{"compound": "SnGePt2O8", "space_group": "Immm", "method": "SevenNet-0 (machine-learned potential)", "average volume per atom [Å3/atom]": 11.4}
{"compound": "pyrite-type IrO₂", "method": "r2SCAN meta-GGA", "crystal density [g/cm³]": 12.64, "average nearest-neighbor distance ⟨d_NN⟩ [angstrom]": 2.006, "a [angstrom]": 4.902, "average bond length from Ir to its 6 closest atoms [angstrom]": 2.006, "experiment": "IrO2 (P42/mnm): density 11.655 g/cm³"}